crystal	system	functional	remark	result
rutile SnO2(110), hydroxylated (terminal OH: 4.7 nm⁻², bridging OH: 4.7 nm⁻²)	reaction O-H* + RuCp2 → O-Ru(C5H5)* + CpH (RuCp2 = bis(cyclopentadienyl)ruthenium), 1.29 nm² periodic slab, gas held at 10 Pa	transition-state theory on HSE06-D3(BJ)//r²SCAN+rVV10	not checked against measurements; other bonds change too; sensitive to the slab's thickness	activation energy from the local Arrhenius slope for gaseous product desorption at 250 °C 1.07 eV; log10(k_des/s⁻¹) of the gaseous product at 250 °C 7.9
a-Si3N4 with 4.3 NH2/nm² and 4.3 NH/nm²	reaction N-H* + Y(MeCp)3 → N-Y(MeCp)2* + MeCpH (Y(MeCp)3 = tris(methylcyclopentadienyl)yttrium), 1.16 nm² periodic slab, gas held at 10 Pa	transition-state theory on ωB97M-V//r²SCAN+rVV10	not checked against measurements; its edge-sharing tetrahedra may be unusually reactive; one patch of a glass that a learned potential made; the reference surface relaxed to a lower form; the slab has a lower form	activation energy from the local Arrhenius slope for gaseous product desorption at 250 °C 0.79 eV; log10(k_des/s⁻¹) of the gaseous product at 250 °C 9.6
amorphous MoO3 with 4.1 OH per nm² (a model of molybdenum's native oxide)	reaction O-H* + Ru(EtCp)2 → O-Ru(EtCp)* + EtCpH (Ru(EtCp)2 = bis(ethylcyclopentadienyl)ruthenium) at a full inhibitor layer of acetic acid (bound by AcOH + OH* → C2H3O2* + H2O; 4.1 per nm²), less one molecule per cell,, 1.46 nm² cell, gas at 10 Pa	transition-state theory on optB88-vdW//r²SCAN+rVV10	not checked against measurements; one patch of a glass that a learned potential made; the reference layer relaxed to a lower form; with estimated vibrations	activation energy from the local Arrhenius slope for gaseous product desorption at 250 °C 1.50 eV; log10(k_des/s⁻¹) of the gaseous product at 250 °C 4.3
Si0.5Ge0.5(100)-(2×1), with one H on each dimer atom	reaction Ge-H* + MoOCl4 → Ge-MoOCl3* + HCl, 1.22 nm² cell, gas at 10 Pa	transition-state theory on optB88-vdW//r²SCAN+rVV10	not checked against measurements; one random arrangement of the alloy; with estimated vibrations	activation energy from the local Arrhenius slope for gaseous product desorption at 250 °C 0.17 eV; log10(k_des/s⁻¹) of the gaseous product at 250 °C 12.3
monoclinic HfO2(-111) hydroxylated to 2.3 OH/nm² at terminal sites and 2.3 OH/nm² at bridging sites	reaction Mo(CO)6 → Mo(CO)5* + CO, 1.31 nm² periodic slab, gas held at 10 Pa	transition-state theory on HSE06-D3(BJ)//r²SCAN+rVV10	not checked against measurements; with estimated vibrations	activation energy from the local Arrhenius slope for gaseous product desorption at 250 °C 0.57 eV; log10(k_des/s⁻¹) of the gaseous product at 250 °C 10.3
amorphous SiO2 with 4.1 OH per nm²	reaction RuCpEt(CO)2 → Ru(C5H5)Et(CO)* + CO (RuCpEt(CO)2 = dicarbonyl(cyclopentadienyl)(ethyl)ruthenium) at a full inhibitor layer of acetic acid (bound by AcOH + OH* → C2H3O2* + H2O; 3.4 per nm²), 1.45 nm² cell, gas at 10 Pa	transition-state theory on r²SCAN+rVV10	not checked against measurements; one patch of a glass that a learned potential made; the separated products may be too high; the slab has a lower form; with estimated vibrations	activation energy from the local Arrhenius slope for gaseous product desorption at 250 °C 0.23 eV; log10 of the prefactor of desorption of the gaseous product in s⁻¹ at 250 °C 14.3; log10(k_des/s⁻¹) of the gaseous product at 250 °C 12.1
bare TiN(100)	reaction CHO2* + H2 → HCOOH + H* at a full inhibitor layer of HCOOH (bound by HCOOH → CHO2* + ½ H2; 5.6 per nm²), 1.78 nm² cell, gas at 10 Pa	transition-state theory on optB88-vdW//r²SCAN+rVV10	r2SCAN+rVV10 missed its lab check on layers' densities and losses	activation energy from the local Arrhenius slope for gaseous product desorption at 250 °C 1.05 eV; log10(k_des/s⁻¹) of the gaseous product at 250 °C 7.0
bare TiSi2(001) in the C54 phase	reaction C2H3O2* + H2 → AcOH + H* at a full inhibitor layer of acetic acid (bound by AcOH → C2H3O2* + H*; 3.2 per nm²), 1.57 nm² periodic slab, gas held at 10 Pa	transition-state theory on rev-vdW-DF2//r²SCAN+rVV10	r2SCAN+rVV10 missed its lab check on layers' densities and losses; other bonds change too; the slab has a lower form	activation energy from the local Arrhenius slope for gaseous product desorption at 250 °C 0.75 eV; log10(k_des/s⁻¹) of the gaseous product at 250 °C 10.6
disordered RuO2 layer on Ru(0001), with 3.8 OH per nm² (a model of ruthenium's native oxide)	reaction O-H* + Hf(NEtMe)4 → O-Hf(NEtMe)3* + HNEtMe (Hf(NEtMe)4 = tetrakis(ethylmethylamido)hafnium), 1.57 nm² periodic slab, gas held at 10 Pa	transition-state theory on optB88-vdW//r²SCAN+rVV10	not checked against measurements; a lower, reacted state exists; assumes that the by-product leaves before the product settles; its electronic state is in doubt; one patch of a glass that a learned potential made; with estimated vibrations	activation energy from the local Arrhenius slope for gaseous product desorption at 250 °C 1.43 eV; log10(k_des/s⁻¹) of the gaseous product at 250 °C 1.2
bare W(110) slab	reaction [C4H9S]* + MoCl5 → Cl* + [C4H9S]MoCl4 at a full inhibitor layer of butanethiol (bound by BuSH → C4H9S* + ½ H2; 6.1 per nm²), 1.48 nm² periodic slab, gas held at 10 Pa	transition-state theory on r²SCAN+rVV10	not checked against measurements; each molecule is taken to wait as the bound ion; other bonds change too; the separated products may be too high; with estimated vibrations	activation energy from the local Arrhenius slope for gaseous product desorption at 400 °C 1.28 eV; log10 of the prefactor of desorption of the gaseous product in s⁻¹ at 400 °C 20.5; log10(k_des/s⁻¹) of the gaseous product at 400 °C 11.0
O-MoOCl3*-bearing amorphous TiO2 surface with 4.1 OH per nm², made by O-H* + MoOCl4 → O-MoOCl3* + HCl	reaction MoOCl3* + H2 → MoHOCl2* + HCl, 1.46 nm² periodic slab, gas held at 10 Pa	transition-state theory on r²SCAN+rVV10	not checked against measurements; one patch of a glass that a learned potential made; with estimated vibrations	activation energy from the local Arrhenius slope for gaseous product desorption at 250 °C 0.31 eV; log10 of the prefactor of desorption of the gaseous product in s⁻¹ at 250 °C 14.1; log10(k_des/s⁻¹) of the gaseous product at 250 °C 11.2
amorphous Al2O3 with 7.2 OH per nm²	reaction O-H* + SiMe3(NMe2) → O-SiMe3* + HNMe2 (SiMe3(NMe2) = (dimethylamino)trimethylsilane), 1.11 nm² cell, gas at 10 Pa	transition-state theory on ωB97M-V//r²SCAN+rVV10	not checked against measurements; one patch of a glass that a learned potential made; the slab has a lower form	activation energy from the local Arrhenius slope for gaseous product desorption at 250 °C 0.69 eV; log10(k_des/s⁻¹) of the gaseous product at 250 °C 10.6
AlN(0001), with NH2 on three in four of the top Al atoms and NH3 on the rest, carrying the product of N-H* + MoO2(acac)2 → N-MoO(OH)(acac)2*	reaction MoO(OH)(acac)2* + H2 → MoHO(OH)(acac)* + Hacac, 1.00 nm² cell, gas at 10 Pa	transition-state theory on r²SCAN+rVV10	not checked against measurements; the polar slab has an unscreened field; the precursor's own reaction is doubtful; with estimated vibrations	activation energy from the local Arrhenius slope for gaseous product desorption at 250 °C 0.81 eV; log10 of the prefactor of desorption of the gaseous product in s⁻¹ at 250 °C 17.2; log10(k_des/s⁻¹) of the gaseous product at 250 °C 9.4
bare Ru(0001) slab	reaction C6H18NSi2* + H2 → SiMe3(NHSiMe3) + H* at a full inhibitor layer of hexamethyldisilazane (bound by SiMe3(NHSiMe3) → Si2C6H18N* + ½ H2; 1.9 per nm²), 1.57 nm² periodic slab, gas held at 10 Pa	transition-state theory on optB88-vdW//r²SCAN+rVV10	r2SCAN+rVV10 missed its lab check on layers' densities and losses	activation energy from the local Arrhenius slope for gaseous product desorption at 250 °C 1.20 eV; log10(k_des/s⁻¹) of the gaseous product at 250 °C 6.0
OH-passivated 4H-SiC(0001) (one Si–OH bond per topmost Si)	reaction O-H* + RuCp2 → O-Ru(C5H5)* + CpH (RuCp2 = bis(cyclopentadienyl)ruthenium), 0.98 nm² periodic slab, gas held at 10 Pa	transition-state theory on ωB97M-V//r²SCAN+rVV10	not checked against measurements; on the hexagonally stacked one of this polytype's two terraces	activation energy from the local Arrhenius slope for gaseous product desorption at 250 °C 0.31 eV; log10(k_des/s⁻¹) of the gaseous product at 250 °C 12.5
bare Pt(111)	reaction C4H7O* + H2O → butanal + OH* at a full inhibitor layer of butanal (bound by butanal → C4H7O* + ½ H2; 5.4 per nm²), 1.67 nm² cell, gas at 10 Pa	transition-state theory on r²SCAN+rVV10	this method missed its lab check on layers' densities and losses; other bonds change too	activation energy from the local Arrhenius slope for gaseous product desorption at 250 °C 0.90 eV; log10 of the prefactor of desorption of the gaseous product in s⁻¹ at 250 °C 17.6; log10(k_des/s⁻¹) of the gaseous product at 250 °C 8.9
Si(100)-(2×1), with one H on each dimer atom, carrying the product of Si-H* + MoO2Cl2 → Si-MoO2Cl* + HCl (with one of its O inserted into a bond of the surface)	reaction MoOCl(μ-O)* + H2 → MoHO(μ-O)* + HCl, 1.18 nm² cell, gas at 10 Pa	transition-state theory on optB88-vdW//r²SCAN+rVV10	not checked against measurements; the precursor's own reaction is doubtful	activation energy from the local Arrhenius slope for gaseous product desorption at 250 °C 0.64 eV; log10(k_des/s⁻¹) of the gaseous product at 250 °C 10.0
amorphous WO3, OH coverage 4.1 nm⁻² (native WOx model)	reaction Ru(chd)(CO)3 → Ru(chd)(CO)2* + CO (Ru(chd)(CO)3 = tricarbonyl(1,3-cyclohexadiene)ruthenium), 1.46 nm² periodic slab, gas held at 10 Pa	transition-state theory on rev-vdW-DF2//r²SCAN+rVV10	not checked against measurements; one patch of a glass that a learned potential made	activation energy from the local Arrhenius slope for gaseous product desorption at 250 °C 0.12 eV; log10(k_des/s⁻¹) of the gaseous product at 250 °C 12.6
wurtzite CoO(0001) with 5.7 bridging OH per nm² (a model of native cobalt oxide)	reaction O-H* + Hf(NMe2)4 → O-Hf(NMe2)3* + HNMe2 (Hf(NMe2)4 = tetrakis(dimethylamido)hafnium) at a full inhibitor layer of 3-hexyne (bound by hexyne + H* → C6H11*; 2.8 per nm²), less one molecule per cell,, 1.40 nm² periodic slab, gas held at 10 Pa	transition-state theory on optB88-vdW//r²SCAN+rVV10	not checked against measurements; the separated products may be too high; this method nearly closes the oxide's gap; with estimated vibrations	activation energy from the local Arrhenius slope for gaseous product desorption at 250 °C 0.86 eV; log10(k_des/s⁻¹) of the gaseous product at 250 °C 11.4
bare Cu(111) slab	reaction C4H7O2* + H2O → nPrCOOH + OH* at a full inhibitor layer of butanoic acid (bound by nPrCOOH → C4H7O2* + ½ H2; 6.1 per nm²), 1.48 nm² periodic slab, gas held at 10 Pa	transition-state theory on rev-vdW-DF2//r²SCAN+rVV10	r2SCAN+rVV10 missed its lab check on layers' densities and losses; may be too slow, as its settled product isn't used	activation energy from the local Arrhenius slope for gaseous product desorption at 250 °C 0.67 eV; log10(k_des/s⁻¹) of the gaseous product at 250 °C 11.1
hydroxylated monoclinic ZrO2(-111), with 4.5 bridging OH per nm², carrying the product of O-H* + Mo(NMe2)4 → O-Mo(NMe2)3* + HNMe2	reaction Mo(NMe2)3* + H2 → MoH(NMe2)2* + HNMe2 (with further changes of bonds), 1.33 nm² periodic slab, gas held at 10 Pa	transition-state theory on r²SCAN+rVV10	not checked against measurements; a structure isn't fully relaxed; other bonds change too; the precursor's own reaction is doubtful	activation energy from the local Arrhenius slope for gaseous product desorption at 250 °C 0.57 eV; log10 of the prefactor of desorption of the gaseous product in s⁻¹ at 250 °C 17.6; log10(k_des/s⁻¹) of the gaseous product at 250 °C 12.1
bare NiSi(010), in the setting Pnma, whose b is the shortest axis	reaction [C4H9S]* + MoCl5 → Cl* + [C4H9S]MoCl4 at a full inhibitor layer of butanethiol (bound by BuSH → C4H9S* + H*; 4.4 per nm²), 1.13 nm² cell, gas at 10 Pa	transition-state theory on r²SCAN+rVV10	not checked against measurements; each molecule is taken to wait as the bound ion; other bonds change too; the slab has a lower form; with estimated vibrations	activation energy from the local Arrhenius slope for gaseous product desorption at 400 °C 1.49 eV; log10 of the prefactor of desorption of the gaseous product in s⁻¹ at 400 °C 19.3; log10(k_des/s⁻¹) of the gaseous product at 400 °C 8.2